Simulation summary

Formula; Space group; Case; Functional; Distance from the Co atom to its nearest neighbour, O (charge +3) [Å]; Displacement of the Co atom from the lattice site (charge +3) [Å]; Distance from the Co atom to its nearest neighbour, O (charge 0) [Å]; Displacement of the Co atom from the lattice site (charge 0) [Å]; Distance from the Co atom to its nearest neighbour, O (charge -1) [Å]; Displacement of the Co atom from the lattice site (charge -1) [Å]
rhombohedral BaTiO3; R3m; Co on Ba's site; DD-RSH-CAM; 1.90; 1.28; 2.04; 1.12; 2.00; 0.96